[r²SCAN] magnesium oxide: binding energy Eb of the Frohlich hole polaron = 352 meV, large-polaron binding energy for electrons = 155 meV